DFT results

antiperovskite La3InN [Pm-3m], +4.5% biaxial strain in the (001) plane, other dimensions held by PET-OMat-S (machine-learned potential) (remark: without LO-TO splitting) -> highest optical phonon frequency at Γ 280 cm⁻¹
ZnNiSi₆N₆ [Fm3̄m] by B3PW91 -> theoretical minimum direct energy gap 1.831 eV
AlInScAg [Pmmm] by r2SCAN -> first-shell Ag bond distance (max.) 3.018 Å
Au₅Mo [P2/m], +1.6% biaxial (001) strain at constant perpendicular cell length by PBEsol+DMFT -> largest long-lived d-shell local moment in the paramagnetic state 2.277 μB, largest instantaneous d-shell moment m_inst 2.821 μB